With HSE06, we obtain for 1:2 ordered perovskite barium magnesium tantalate (external pressure of 3 GPa) a calculated smallest direct gap of 5.107 eV.